When a neutral Ga-on-Au antisite in LaAuGa2 [R-3m] (32-atom cell) is calculated with r2SCAN+SOC, the DOS within ~0.4 eV of E_F is 0.419 states/eV per atom.
We ran N12 on substitutional Ag on the Mg site in MgSc2Au [P4/mmm] (1 out of 8) and found that its DOS within ~0.4 eV of E_F is 0.920 states/eV per atom.
We ran vdW-DF2 on a neutral Ti vacancy defect (site 2 of 4) in Ti8Ta2C5 [P-1] (30 atoms/cell) and found that its DOS within ~0.4 eV of E_F is 0.713 states/eV per atom.
When substitutional Au on the Pd site in BaPd3Ga2 [P6/mmm] (1 out of 18) is calculated with r2SCAN+SOC, the DOS within ~0.4 eV of E_F is 0.351 states/eV per atom.
We ran r2SCAN+rVV10 on Mn4Rh4Co3IrSi4 [P-43m] and found that its DOS within ~0.4 eV of E_F is 0.229 states/eV per atom, its spin polarisation near the Fermi level is 92.00 % and its largest on-site spin moment is 3.628 μ_B.
We ran optB88-vdW on substitutional Fe on the Co site in Hf3Co2Zn3 [P31m] (1 out of 6) and found that its DOS within ~0.4 eV of E_F is 0.679 states/eV per atom.
We ran DFT-HSE06 on a neutral W vacancy in WTiMo2Te8 [P-6m2] (48-atom cell) and found that its DOS within ~0.4 eV of E_F is 0.193 states/eV per atom.
We ran DFT-r2SCAN on Sc4HfRu [P4/mmm] and found that its DOS within ~0.4 eV of E_F is 0.955 states/eV per atom.
When Ti2Ni2Ga [P4/mbm] is calculated with DFT-PBEsol, the DOS within ~0.4 eV of E_F is 0.656 states/eV per atom.
We ran DFT (LDA) on substitutional Zn on the Pd site (site 1 of 2) in Co3PtPd2 [P3m1] (doped with 25% zinc) and found that its DOS within ~0.4 eV of E_F is 1.137 states/eV per atom, its spin polarisation near the Fermi level is -55.50 %, its total magnetization of the cell is 11.33 μ_B and its largest on-site spin moment is 1.864 μ_B.
When Ti6CoGa2 [P-62m] is calculated with DFT-HSE06 (remark: doubtful: a missing or small moment may come from starting with too little spin, or none), the DOS within ~0.4 eV of E_F is 0.769 states/eV per atom.
When Sn substituting for Ge (site 2 of 2) in La5Ge2Te [Fmmm] (1 in 8) is calculated with DFT-r2SCAN, the DOS within ~0.4 eV of E_F is 1.077 states/eV per atom.
We ran DFT (LDA) on TiSn2S6 [P-31m] (remark: doubtful: the average over energy may be far from the value at the Fermi level itself, and can even change the other way) and found that its DOS within ~0.4 eV of E_F is 0.288 states/eV per atom.
When neutral antisite Ta on the Fe sublattice in Ta4FeCo [I422] (24 atoms/cell) is calculated with DFT-r2SCAN, the DOS within ~0.4 eV of E_F is 0.911 states/eV per atom.
When substitutional Cd on the Pd site in SrPdIn [Pnma] (1 out of 8) is calculated with DFT-r2SCAN, the DOS within ~0.4 eV of E_F is 0.476 states/eV per atom.
We ran BEEF-vdW on La2CuNiRu2Ge4 [C222] and found that its DOS within ~0.4 eV of E_F is 0.763 states/eV per atom and its ΔH_mix relative to LaNiRuGe2 (I-4m2) and LaCuRuGe2 (I-4m2) is 0.864 meV atom⁻¹.
We ran DFT-HSE06 on neutral interstitial Ge in Ba2Pt6SnGe [C2/m] (30 atoms/cell) and found that its DOS within ~0.4 eV of E_F is 0.330 states/eV per atom.
We ran BLYP on Bi substituting for Sn in AuSn2 [C2/c] (1 in 16) and found that its DOS within ~0.4 eV of E_F is 0.447 states/eV per atom.
We ran DFT-PBEsol on neutral antisite Au on the Pd sublattice (next to 3 Au, 4 Pd and 5 Pt) in Pt3Pd4Au [C2/m] (32 atoms/cell) and found that its DOS within ~0.4 eV of E_F is 1.441 states/eV per atom.
When La5YSb6 [C2/m] is calculated with r2SCAN+SOC, the DOS within ~0.4 eV of E_F is 0.126 states/eV per atom.
When Au3Al2 [R-3m] is calculated with DFT-HSE06, the DOS within ~0.4 eV of E_F is 0.279 states/eV per atom.
When a neutral Zn vacancy (next to 1 Pt and 2 Zn) in La3Pt2Zn4 [C2/m] (27-atom cell) is calculated with DFT-HSE06, the DOS within ~0.4 eV of E_F is 0.604 states/eV per atom.
We ran DFT-HSE06 on substitutional Sn on the Ge site in Cr3Ge [Pm-3n] (1 out of 8) and found that its DOS within ~0.4 eV of E_F is 0.545 states/eV per atom.
We ran r2SCAN+SOC on Li substituting for Mo in TaMoN [P4/nmm] (25% Li) and found that its DOS within ~0.4 eV of E_F is 0.383 states/eV per atom.